DFT results

film of tetragonal SmSF(001) on hexagonal molybdenum diselenide (0001)
functional: r2SCAN+rVV10
work of separation W_sep: 0.304 J m-2
shortest interfacial contact distance: 3.57 Å
interface dipole potential step ΔV: 0.0324 eV